[r2SCAN] LiSi2As3 (space group Imm2, orthorhombic): density ρ = 3.704 g/cm³, mean nearest-neighbour distance = 2.350 Å, lattice parameter along the a axis = 3.831 Å, unit-cell parameter b = 11.73 Å, unit cell dimension c = 5.745 Å, average distance from the As site to its 4 nearest neighbors = 2.412 Å
[r2SCAN] cesium rubidium sodium arsenide Cs3RbNa2As2 (space group P3m1, trigonal): density ρ = 3.570 g/cm³, mean nearest-neighbour distance = 3.416 Å, lattice parameter along the a axis = 5.439 Å, unit cell dimension c = 12.34 Å, average distance from the As site to its 3 nearest neighbors = 3.140 Å
[r2SCAN] CaIn2PbIBr5 (space group P1): density ρ = 4.370 g/cm³, mean nearest-neighbour distance = 2.995 Å, lattice parameter along the a axis = 7.873 Å, unit-cell parameter b = 8.084 Å, unit cell dimension c = 8.164 Å, mean interatomic distance between bromine and its 4 nearest neighbouring atoms = 3.159 Å
[r2SCAN] Pb5ZnS3Se3 (space group R3, rhombohedral): density ρ = 6.115 g/cm³, mean nearest-neighbour distance = 2.678 Å, lattice parameter along the a axis = 8.535 Å, unit cell dimension c = 18.52 Å, average distance from the Pb site to its 4 nearest neighbors = 2.930 Å
[r2SCAN] zirconium platinum germanide Zr4PtGe (space group I422, tetragonal): density ρ = 8.669 g/cm³, mean nearest-neighbour distance = 2.827 Å, lattice parameter along the a axis = 6.597 Å, unit cell dimension c = 5.568 Å, average distance from the Pt site to its 10 nearest neighbors = 2.835 Å
[r2SCAN] MoCu (space group P4/mmm): density ρ = 9.724 g/cm³, mean nearest-neighbour distance = 2.573 Å, lattice parameter along the a axis = 2.573 Å, unit cell dimension c = 4.112 Å, average distance from the Cu site to its 12 nearest neighbors = 2.688 Å
[rVV10] PtVTe3S (space group P3m1, trigonal): density ρ = 7.297 g/cm³, mean nearest-neighbour distance = 2.646 Å, lattice parameter along the a axis = 3.915 Å, unit cell dimension c = 11.33 Å, average distance from the V site to its 6 nearest neighbors = 2.650 Å
[PBEsol] ScTiAg2 intermetallic (space group Pmma, orthorhombic): density ρ = 7.125 g/cm³, mean nearest-neighbour distance = 2.807 Å, lattice parameter along the a axis = 6.807 Å, unit-cell parameter b = 3.147 Å, unit cell dimension c = 6.713 Å, average distance from the Ag site to its 12 nearest neighbors = 2.951 Å
[r2SCAN] Rb2SeBr4I2 (space group C2/m, monoclinic): density ρ = 4.140 g/cm³, mean nearest-neighbour distance = 2.883 Å, lattice parameter along the a axis = 13.35 Å, unit-cell parameter b = 7.742 Å, unit cell dimension c = 7.823 Å, conventional-cell β = 125.2 degrees
[r2SCAN] tantalum zirconium molybdenum phosphide Ta2ZrMoP4 (space group Pmm2, orthorhombic): density ρ = 8.661 g/cm³, mean nearest-neighbour distance = 2.527 Å, lattice parameter along the a axis = 3.307 Å, unit-cell parameter b = 6.688 Å, unit cell dimension c = 5.833 Å, average distance from the Zr site to its 6 nearest neighbors = 2.609 Å
[r2SCAN] Ge5S4Se (space group I4/mmm, tetragonal): density ρ = 4.652 g/cm³, mean nearest-neighbour distance = 2.583 Å, lattice parameter along the a axis = 3.855 Å, unit cell dimension c = 27.41 Å, average distance from the Ge site to its 6 nearest neighbors = 2.731 Å
[r2SCAN] hafnium vanadium carbide HfV2C3 (space group P-3m1, trigonal): density ρ = 8.703 g/cm³, mean nearest-neighbour distance = 2.136 Å, lattice parameter along the a axis = 3.068 Å, unit cell dimension c = 7.408 Å, average distance from the V site to its 6 nearest neighbors = 2.119 Å
[r2SCAN] V3Li intermetallic (space group Cmmm, orthorhombic): density ρ = 4.757 g/cm³, mean nearest-neighbour distance = 2.489 Å, lattice parameter along the a axis = 3.025 Å, unit-cell parameter b = 3.954 Å, unit cell dimension c = 9.326 Å, average distance from the Li site to its 14 nearest neighbors = 2.901 Å
[r2SCAN] V4SnN2O (space group P-6m2, hexagonal): density ρ = 6.834 g/cm³, mean nearest-neighbour distance = 2.133 Å, lattice parameter along the a axis = 3.061 Å, unit cell dimension c = 10.97 Å, average first-shell bond length around the V site = 2.069 Å
[r2SCAN] Hg3Be5S5Se3 (space group P3m1, trigonal): density ρ = 5.611 g/cm³, mean nearest-neighbour distance = 2.234 Å, lattice parameter along the a axis = 3.719 Å, unit cell dimension c = 25.79 Å, average distance from the Be site to its 4 nearest neighbors = 2.218 Å
[r²SCAN+D3(BJ)] Hg3Sb2AsP3 (space group P31m, trigonal): density ρ = 6.729 g/cm³, mean nearest-neighbour distance = 2.783 Å, lattice parameter along the a axis = 6.218 Å, unit cell dimension c = 7.468 Å, mean interatomic distance between arsenic and its 3 nearest neighbouring atoms = 2.358 Å, mean interatomic distance between antimony and its 3 nearest neighbouring atoms = 2.564 Å